Calculated properties

[LC-ωPBE] an N dangling bond (backed by two Si) near the interface of Si3N4 on the polar faces of Al0.25Ga0.75N, 2.7 Å into the amorphous Si3N4 from interface 1, the metal face, (0001), of Al0.25Ga0.75N against Si3N4, total charge 0, reaction: N• + H2 → N-H + H (remark: one path at one site in one model; the dangling bond's spin starts on another atom; the released atom ends up bonded, not free; not checked against measurements): energy of the initial state relative to the neutral dangling bond alone and H2 in the gas = 0.99 eV, energy of the final state relative to the neutral dangling bond alone and H2 in the gas = -0.79 eV, reaction energy from separated reactants to separated products = -0.43 eV
[LC-ωPBE] nitrogen dangling bond backed by one aluminum and two gallium atoms in the vicinity of the Al2O3/Al0.25Ga0.75N(0001) interface, 1.1 Å into the Al0.25Ga0.75N from interface 2, the N face, (000-1), of Al0.25Ga0.75N against Al2O3, total charge 0, reaction: N• + H2 → N-H + H (remark: one path at one site in one model; the start was held apart, and is no minimum; not checked against measurements): energy of the initial state relative to the neutral dangling bond alone and H2 in the gas = 0.85 eV
[HISS] a Ge dangling bond (backed by three Ge) near the interface of SiO2 on Ge(001), 1.1 Å into the Ge from interface 2, total charge 0, reaction: Ge• + H2 → Ge-H + H (remark: one path at one site in one model; not checked against measurements): energy of the initial state relative to the neutral dangling bond alone and H2 in the gas = -0.03 eV, energy of the transition state relative to the neutral dangling bond alone and H2 in the gas = 1.37 eV, energy of the final state relative to the neutral dangling bond alone and H2 in the gas = 1.32 eV, reaction energy from separated reactants to separated products = 1.32 eV
[r2SCAN+rVV10] silicon dangling bond with three silicon back bonds near the interface of HfO2 on SiO2/Si(001), 0.6 Å into the Si from interface 4, the lower (001) face of Si against SiO2, total charge 0, reaction: Si• + H2 → Si-H + H (remark: one path at one site in one model; the released atom ends up bonded, not free; an end point may not be fully relaxed; the same calculation in HSE06 missed its lab check): energy of the initial state relative to the neutral dangling bond alone and H2 in the gas = 0.18 eV, reaction energy from separated reactants to separated products = 1.31 eV